Compound & Space group & System & Method & Remark & Surface energy γ [J/m²] \\
\hline
MgSiAs$_{2}$ & P4$_{1}$2$_{1}$2, No. 92 & (101) facet & DFT-r2SCAN & may be polar & 0.7 \\
Ca2SnO4 & Pmc21 & (021) surface & DFT-r2SCAN & - & 1.4 \\
Sc$_{7}$B$_{8}$O$_{3}$ & P$\bar{3}$m1, No. 164 & (01$\bar{1}$6) facet & DFT-r2SCAN & - & 1.9 \\
Pd$_{2}$Be$_{4}$Se$_{5}$S & P$\bar{4}$m2, No. 115 & (100) facet & DFT-r2SCAN & may be polar & 0.7 \\
lanthanum nickel phosphide La$_{2}$NiP$_{2}$ & P6$_{3}$/mmc, No. 194 & (11$\bar{2}$8) facet, non-spin-polarized & DFT-r2SCAN & - & 1.1 \\
Ca3La7Ce3N13 & Cm & (311) surface & DFT-r2SCAN & - & 0.7 \\
NiAs-type MnSe & P6$_{3}$/mmc, No. 194 & (10$\bar{1}$1) facet & DFT-r2SCAN & - & 0.6 \\
BaAg2Se2 & Pnma & (012) surface & r2SCAN+rVV10 & - & 0.7 \\
Pd-Zn-Al compound Pd$_{4}$ZnAl$_{3}$ & P4/mmm, No. 123 & (103) facet & DFT-r2SCAN & - & 1.4 \\
Ru3RhSi4 & Im-3m & (321) surface & DFT-r2SCAN & - & 1.3 \\
NiCoZr$_{2}$GeSb & P2$_{1}$/m, No. 11 & (100) facet & DFT-r2SCAN & - & 1.7 \\
Na2O & Fm-3m & (111) surface & DFT-r2SCAN & - & 0.4 \\
FeSbTe & P2$_{1}$/c, No. 14 & (11$\bar{1}$) facet & DFT-r2SCAN & - & 0.7 \\
Ga$_{3}$Sc$_{2}$La$_{3}$O$_{12}$ garnet & - & (211) facet & DFT-r2SCAN & may be polar & 1.6 \\
lithium copper vanadium sulfide LiCu$_{5}$V$_{2}$S$_{8}$ & P$\bar{4}$2m, No. 111 & (001) facet & DFT-r2SCAN & may be polar & 0.4 \\
OsSiTe & P2$_{1}$/c, No. 14 & (21$\bar{1}$) facet & r2SCAN+rVV10 & - & 1.4 \\
lithium barium antimonide LiBaSb & P6$_{3}$/mmc, No. 194 & (10$\bar{1}$2) facet & r2SCAN+rVV10 & - & 0.7 \\
CdSb-type ZnAs & - & (111) facet & DFT-r2SCAN & - & 0.5 \\
Ca$_{3}$B$_{2}$O$_{6}$ & Pnnm, No. 58 & (211) facet & DFT-r2SCAN & - & 1.0 \\
Cu2B2TeSe3 & P21 & (100) surface & DFT-r2SCAN & - & 0.2 \\
calcium aluminum titanium nitride CaAlTiN$_{3}$ & Cmcm, No. 63 & (131) facet & DFT-r2SCAN & perhaps lowered by a distortion & 1.0 \\
zirconium lead telluride Zr$_{5}$Pb$_{2}$Te & Cmcm, No. 63 & (312) facet & r2SCAN+rVV10 & - & 1.4 \\
ScCuSn & F-43m & (110) surface & DFT-r2SCAN & - & 1.6 \\
gallium tin bromide GaSn$_{2}$Br$_{5}$ & I4/mcm, No. 140 & (110) facet & r2SCAN+rVV10 & - & 0.2 \\